crystal, case, theory, remark, reacting Hf-I distance at the transition state [Å], reacting Hf-W distance at the transition state [Å], reacting I-W distance at the transition state [Å]
clean W(110) surface, "reaction HfI4 → HfI3* + I* at a full inhibitor layer of bis(dimethylamino)dimethylsilane (bound by SiMe2(NMe2)2 → SiC4H12N* + C2H6N*; 1.3 per nm²), in-plane cell area 1.48 nm²", r2SCAN+rVV10, "the inhibitors move aside, over an unknown barrier", 4.01, 2.79, 2.92